{"compound": "thermal-mode ALD of NiSi, step 1 Ni(CH2CHCH2)2, step 2 SiH4, step 3 H2, on the NiSi(111) growth surface with both Ni and Si in the terminating layer", "system": "doses: 10 Pa for 2 s then 100 Pa for 10 s then 100 Pa for 10 s, with 5 s purges", "method": "a mean-field microkinetic model on optB88-vdW//rev-vdW-DF2 (worse than guessing on published processes)", "remark": "this model missed its lab check; growth from the precursor alone may be false; the model has no sink for the precursor's carbon, so any that stays limits growth; self-limited growth, off the film's composition, with solid C favoured", "net growth per cycle (GPC) of Ni at 300 °C [atoms/nm²]": 1.9, "net growth per cycle (GPC) of Si at 300 °C [atoms/nm²]": 3.8}
{"compound": "thermal ALD of Ni2Si on Ni-terminated δ-Ni2Si(100) (axes b < a < c) from NiCp2, then SiHCl3, then H2", "system": "doses: 10 Pa for 2 s then 100 Pa for 10 s then 100 Pa for 10 s, with 5 s purges", "method": "a mean-field microkinetic model on r2SCAN+rVV10//rev-vdW-DF2 (worse than guessing on published processes)", "remark": "this model missed its lab check; the model has no sink for the precursor's carbon, so any that stays limits growth; some by-products' volatility is assumed; self-limited growth, off the film's composition; the amount may depend on the film's assumed reach", "net growth per cycle (GPC) of Ni at 300 °C [atoms/nm²]": 1.0, "net growth per cycle (GPC) of Si at 300 °C [atoms/nm²]": 0.82}
{"compound": "NiSi2 thermal ALD (surface: Si-terminated NiSi2(111), pulse 1: Ni(iPr-dad)2, pulse 2: SiH2I2)", "system": "doses: 10 Pa for 2 s then 100 Pa for 10 s, with 5 s purges, iPr-dad: 1,4-diisopropyl-1,4-diazabutadiene", "method": "a mean-field microkinetic model on RPBE//rev-vdW-DF2 (worse than guessing on published processes)", "remark": "this model missed its lab check; growth from the precursor alone may be false; the model has no sink for the precursor's carbon, so any that stays limits growth; some by-products' volatility is assumed; no growth of NiSi2; that may be false, as this functional puts deposition too far uphill", "net growth per cycle (GPC) of Ni at 400 °C [atoms/nm²]": 0.00, "net growth per cycle (GPC) of Si at 400 °C [atoms/nm²]": 0.00}